Simulation summary

Within PBEsol ΔSCF on r²SCAN+rVV10 geometries, a surface Hf atom (bonded to 6 O, and to O of the adsorbate; 1.8 Å below the adsorbate-free surface's top heavy atom) beside intact adsorbed HCOOH on HfO2(-111) (monoclinic, hydroxylated, 2.3 terminal OH nm⁻² + 2.3 bridging OH nm⁻²) (adsorbed at an areal density of 0.76/nm²) (remark: its lab check passed, but had no case like this; at best metastable, as a reacted form is lower; less sure for a transition metal in a compound) is found to have a Hf 4f7/2 relative binding energy (substrate line set to zero) of 0.22 eV.